Simulation summary

r2SCAN meta-GGA run on ZnTi(SO4)3 [#161] finished: n (E ⊥ c) = 1.769, nc = 1.795